First-principles data

[HSE06 + SOC] Ba₄Sn₂O (space group P2₁/m, monoclinic), n-type carriers: highest power factor over relaxation time (300 K) = 6.9 ×10¹⁰ W/(m K² s), highest power factor over relaxation time (600 K) = 14 ×10¹⁰ W/(m K² s), highest power factor over relaxation time (900 K) = 17 ×10¹⁰ W/(m K² s)